{"formula": "HfSnMoS6", "case": "sheet", "xc": "PET-OMAD-S (machine-learned potential)", "remark": "doubtful: the cell and its end members may not have kept one structure", "energy of mixing from HfSn2S6 and HfMo2S6 as such sheets [meV/atom]": 61.99}